DFT results

Crystal & Symmetry & Case & Method & Remark & Result \\
\hline
cubic Ir & Fm$\bar{3}$m & B at an interstitial site & r2SCAN & - & relaxation volume in a 216-site supercell 9.3 Å³; d$_{min}$(defect–Ir) 2.05 Å; Q$_{Bader}$(B), defect atom 0.39 e \\
Ge:Hf$_{0.5}$Zr$_{0.5}$O$_2$ in the antipolar Pbca phase, 6.25 cation% Ge & - & film constrained in plane to the (001) net of the polar phase, biaxially strained by +3%, own lowest-energy orientation, alloy modeled by one Hf$_{15}$Zr$_{15}$Ge$_2$O$_{64}$ SQS & r2SCAN+rVV10 & - & volume per cation site 34.24 Å³; σ$_{in}$-plane, mean (+ tensile, − compressive) 12.1 GPa \\
gaseous Te(SiMe3)Cl⁺ & - & doublet, cation of: chloro(trimethylsilyl)tellurium & ωB97X-D3(BJ) & - & zero-point vibrational energy 3.090 eV \\
reaction of the HF$_2$⁻ anion with SiF$_3$–OSiH$_3$ (model compound for SiO$_2$) that cleaves the Si–O linkage in water & - & 3 extra explicit H2O, [etchant] = 1 M, associative pathway & ωB97M-V/C-PCM//B3LYP-D4 & this method missed its lab check & complexation free energy at 25 °C (reactant complex minus separated reactants) 28.1 kJ mol⁻¹; Gibbs free energy of the first intermediate (adduct) relative to the separated reactants at 25 °C -19.8 kJ mol⁻¹; relative Gibbs energy of TS2 at 25 °C (forming Si–F bond, 2 H transfers, separated reactants = 0) 1.0 kJ mol⁻¹; Gibbs free energy of the second intermediate (adduct) relative to the separated reactants at 25 °C -21.9 kJ mol⁻¹; Gibbs energy of the third reaction intermediate (adduct) minus the summed Gibbs energies of the individual reactants at 25 °C -37.0 kJ mol⁻¹; free energy of the Si–O bond-breaking transition state TS4 relative to the isolated reactants at 25 °C -12.0 kJ mol⁻¹ \\
initially clean TiN(100) after adsorption of 22.4 O atoms per nm² & - & simulation cell with a 0.71 nm² cross-section parallel to the surface & r2SCAN+rVV10 & a rebuilt layer, which a real surface needn't reach; the slab may be too thin & number of broken back bonds per cell 48 \\
Gd-doped tetragonal (P42/nmc) Hf$_{0.5}$Zr$_{0.5}$O$_2$ with Gd on 6.25% of cation sites and compensating vacancies on 1.56% of O sites & - & film constrained in plane to the (001) net of the polar phase, biaxially strained by -3%, own lowest-energy orientation, alloy modeled by one Hf$_{15}$Zr$_{15}$Gd$_2$O$_{63}$ SQS & r2SCAN+rVV10 & - & CN_eff(Gd) 7.8; d$_{mean}$(Gd), bond length 2.329 Å; CN_eff(Hf) 6.4; d$_{mean}$(Hf), bond length 2.110 Å; CN_eff(Zr) 6.9; d$_{mean}$(Zr), bond length 2.147 Å \\
formation of Ir(N(CH$_3$)$_2$)F$_5$ and SiH$_3$F from IrF$_6$ and SiH$_3$N(CH$_3$)$_2$ by gas-phase ligand exchange & - & - & ωB97M-V//ωB97X-D3(BJ) & not checked against measurements; strong spin-orbit coupling is left out & 298 K activation enthalpy along the spin-quartet route from the free reactants -68.2 kJ mol⁻¹ \\
SiBr$_3$CH$_3$ on Si-terminated C54-TiSi$_2$(111) & - & - & detailed balance with unit sticking on r2SCAN+rVV10//rev-vdW-DF2 & the same calculation in rev-vdW-DF2 missed its lab check on binding energies & log10(k$_{des}$/s⁻¹) at 200 °C 12.4; log10(k$_{des}$/s⁻¹) at 300 °C 13.1; log10(k$_{des}$/s⁻¹) at 400 °C 13.6 \\
glassy Ga$_2$O$_3$ & - & O atom (bonded to 3 Ga; 2.43 Å from the defect) at an O vacancy holding one H (charge +1; as H on metal; the missing O was bonded to 4 Ga; nearest metals Ga at 1.8 Å, Ga at 2.1 Å, Ga at 2.2 Å, Ga at 2.3 Å and Ga at 3.4 Å) & HSE06 on r2SCAN geometries & such values missed their lab check; a learned potential made the glass & ¹⁷O quadrupolar coupling constant C_Q 6.16 MHz \\
gaseous RuO2Br⁺ & - & triplet, cation of: bromodioxoruthenium & r2SCAN-D4//ωB97X-D3(BJ) & the singlet is spin-contaminated, so the true gap may differ much; a ground state's spin is unsure & ΔE$_{elec}$(singlet − triplet) 0.00 eV \\
CHNH* → CH* + NH* on Mo(110) & - & - & rev-vdW-DF2 & - & TS C···N distance (bond cleavage) 1.93 Å; magnitude of the imaginary frequency at the transition state in the rigid-slab approximation 444 cm-1; Bader charge on the adsorbate in the transition state (net) -1.35 e; change in forward activation energy on including zero-point energy -0.08 eV \\
interstitial hydrogen near the interface between Si$_4$O$_5$N$_2$ and Si(001) & - & depth 0.1 Å in Si (interface 1), bonded to 1 N in charge state +1 and to 1 Si in charge state -1 & TASK & one site in one model; the same calculation in HSE06 missed its lab check & effective U for charge state 0 -0.48 eV \\
second transition state in the aqueous cleavage of the Zn-O bond of Zn(OH)(H2O)2-OZn(OH)(H2O)2 (a cluster model of an oxide of In, Ga, Zn or Sn, such as IGZO or ITO) by HF & - & 3 further explicit waters, etchant at 1 mol/L, a path on which the metal first binds the new group; at this point: Zn-O breaks & B3LYP-D4/C-PCM & - & length of the Zn–O bond to the leaving group 2.597 Å; modulus of the imaginary frequency ω$_i$ 93 cm-1 \\
aqueous conversion of [Fe(OH)3(H2O)]⁻ (distorted tetrahedral, quintet) to [Fe(OH)3]⁻ (trigonal planar, quintet) & - & water in the balanced reaction taken as liquid & r2SCAN-D4/SMD//B3LYP-D4 with no outer waters & not checked against measurements & standard free energy change ΔG° at 25 °C -29.2 kJ mol⁻¹ \\
a regular O atom near the interface of amorphous SiO2 on amorphous InGaZnO4 & - & 3.1 Å into the amorphous InGaZnO4 from interface 2, total charge +1, reaction: O-H → H on another O, sought towards the channel's middle & r2SCAN & one path at one site in one model; the reactants have a lower arrangement; only H's modes are counted; not checked against measurements & zero-point energy correction to the forward activation energy, with hydrogen -0.130 eV; ZPE correction to E$_a$,fwd with D in place of H -0.092 eV; ZPVE correction to the reverse reaction barrier with H -0.130 eV; zero-point energy correction to the reverse barrier for deuterium -0.092 eV; zero-point energy of the products minus that of the reactants, with hydrogen -0.001 eV; change in reaction energy due to zero-point energy, deuterated -0.001 eV \\
periodic (111) heterostructure of alternating SrTiO$_3$ and CaHfO$_3$ perovskite layers & - & 1 and 1 cation planes in turn, stress-free, space group Pc, pseudocubic axes a ≤ b ≤ c & r2SCAN+rVV10 & not checked against measurements & unit-cell edge length a 3.936 Å; length of lattice vector b 3.948 Å; cell parameter along the c axis 3.948 Å; formula unit volume V$_{fu}$ 61.34 Å³; mean metal–anion–metal bridging angle between octahedra 156.0 deg; maximum lattice angle deviation from 90° 0.6 deg \\
gaseous ZnEt(iPr) & - & name: ethyl(isopropyl)zinc & B2GP-PLYP-D3(BJ)//ωB97X-D3(BJ) & not checked against measurements; more diffuse functions might bind the anion more; the ion is at best metastable & EA_ad -0.42 eV; anion vertical detachment energy 0.11 eV \\
a (001) superlattice of perovskite SrTiO3 and BaZrO3 & - & 1 and 1 cation planes in turn, stress-free & PBEsol & not checked against measurements & E − 0.5 E(perovskite SrTiO$_3$) − 0.5 E(perovskite BaZrO$_3$) 121.2 meV per formula unit \\
NiSi2 & Fm-3m & randomly placed P atoms on Si sites, 12.1 per 100 lattice sites, or 18% of the Si sites, atoms at rest, averaged over directions & r2SCAN + Kubo-Greenwood on PBEsol geometries & not checked against measurements & electrical resistivity in the T → 0 limit 45.3 micro-ohm cm; residual resistivity per unit defect concentration 3.8 μΩ cm per % of sites \\
isolated neutral Cr–Ni atom pair & - & lowest electronic state identified & scalar-relativistic r2SCAN & - & energy gap between the two lowest electronic configurations found at 1.5 Å 0.26 eV; energy gap between the two lowest electronic configurations found at 1.6 Å 0.20 eV; energy gap between the two lowest electronic configurations found at 1.8 Å 0.07 eV; energy gap between the two lowest electronic configurations found at 2 Å 0.01 eV \\
α-cristobalite SiO2(101) with 4.9 single silanols per nm² & - & N atom (in AlClH2N; bonded to 2 H and Al; accepting an H bond from O) of the adsorbed product of the step O-AlCl2* + NH3 → O-AlCl(NH2)* + HCl (earlier: AlCl3 monomer binds at O-H and loses Cl as HCl), coverage 0.61 per nm² & r2SCAN ΔSCF on r2SCAN+rVV10 geometries & its lab check passed, but had no case like this; the product may have lower forms & E$_B$(N 1s) (adsorbate-free surface E$_{vac}$ = 0, calibrated to one experimental line) 404.25 eV \\
Si-terminated PtSi(011) bearing a SiCl adlayer (axes b < a < c) & - & 1.58 nm² of surface per periodic cell & RPBE//rev-vdW-DF2 & not checked against measurements; the surface itself rearranges & average formation energy per adsorbate at a coverage of 7.6 nm⁻², relative to gas-phase SiH$_4$, HCl and H$_2$ -0.66 eV \\
amorphous Al2O3 with 7.2 OH per nm², carrying the product of O-H* + Mo(NMe2)4 → O-Mo(NMe2)3* + HNMe2 & - & reaction Mo(NMe2)3* + H2 → MoH(NMe2)2* + HNMe2, 1.11 nm² cell, gas at 10 Pa & transition-state theory on ωB97M-V//r2SCAN+rVV10 & not checked against measurements; one patch of a glass that a learned potential made; the path was followed in a higher electronic state; the precursor's own reaction is doubtful; the slab has a lower form & Arrhenius activation energy of the gaseous product's desorption step, 250 °C 1.45 eV; lg(k$_{des}$/s⁻¹) for gaseous product desorption, T = 250 °C 4.4 \\
butanal adsorbed on amorphous HfO2 with 6.7 OH per nm² & - & intact molecule, surface coverage 0.84 nm^-2 & r2SCAN+rVV10 & one small patch, and a learned potential made the glass; a bond of the surface opens & net Bader charge of the adsorbate -0.14 e; ΔE$_{vac}$ on adsorption -0.05 eV \\